Formula & System & Theory & Remark & Entropy change from crystal to vapour at 298 K and a pressure of 1 bar [J/(mol K)] \\
\hline
solid Al(C4H11N)(Me)Cl2 (C4H11N has SMILES CC(C)(C)N) & molecular crystal, space group P212121, 4 formula units per primitive cell & rev-vdW-DF2 & this method missed its lab check on differences between like compounds; probably too high, as the crystal has no thermal expansion or disorder & 211 \\
bulk solid Mn(CO)5Br & Pnma molecular crystal, 4 f.u. per primitive cell & rev-vdW-DF2 & this method missed its lab check on differences between like compounds; probably too high, as the crystal has no thermal expansion or disorder & 200 \\
the sublimation 2 CdI2(s) → Cd2I4(g) & layered structure, space group P-3m1, 1 formula unit per primitive cell & rev-vdW-DF2 & this method missed its lab check on differences between like compounds; probably too high, as the crystal has no thermal expansion or disorder & 224 \\
solid Ta(C2H6Te)Cl5 (C2H6Te has SMILES C[Te]C) & molecular crystal, space group Cmc21, 2 formula units per primitive cell & rev-vdW-DF2 & this method missed its lab check on differences between like compounds; probably too high, as the crystal has no thermal expansion or disorder & 206 \\